Computed values

InGaZnO₄ (amorphous, low density, 5.53 g/cm³), Zn atom (bonded to 4 O at 1.85 to 2.06 Å), defect-free, melt-quenched sample 7 | LAK on r2SCAN geometries (remark: such values missed their lab check; a learned potential made the glass) | ⁶⁷Zn quadrupole coupling C_Q (eQV_zz/h): -26.1 MHz
α-cristobalite SiO2(101) with 4.9 single silanols per nm², after adsorbing 3.7 HF per nm², reaction HF(g) → HF(surface, split or whole), 1.63 nm² cell | RPA@PBEsol//r2SCAN+rVV10 (remark: not checked against measurements) | ΔEr averaged over coverage from 0 to this value: -0.80 eV